1. interstitial oxygen near the interface between SiO2 and Si(111), in a-SiO2, 2.9 Å from interface 1, nearest neighbours 1 O + 1 Si (q = 0) and 2 Si (q = -2): TASK (remark: one site in one model; a metastable level in HSE06; the same calculation in HSE06 missed its lab check) transition level above valence band of Si (0/-1) 0.09 eV
2. Si vacancy with added H near the interface of HfO2/SiO2 on Si(001), 3.0 Å below the upper SiO2/Si(001) interface (interface 1), in the Si: HSE06 hybrid DFT (remark: one site in one model; this method missed its lab check) transition level above valence band of Si (+1/0) 0.18 eV, transition level above valence band of Si (0/-1) 0.76 eV
3. interstitial hydrogen near the interface between Si4O5N2 and Si(001), interface 2, 8.2 Å deep in Si, 2 bonded Si neighbours when charged +1, 1 when charged -1: HSE06 hybrid DFT (remark: one site in one model; a metastable level; its depth differs with its charge; this method missed its lab check) transition level above valence band of Si (0/-1) 0.76 eV, transition level below conduction band of Si (0/-1) 0.37 eV